Within DFT-r2SCAN, Na replacing Zr (Na_Zr) in rhombohedral ordered Hf1.5Zr0.5MoN3 [R3, rhombohedral] (1-in-4 replacement) is found to have a unit-cell edge length a of 5.312 Å, a length of lattice vector c of 16.89 Å, an average nearest-neighbor distance at the 6-coordinate dopant site of 2.368 Å and a relative change in volume per atom of 0.638 %.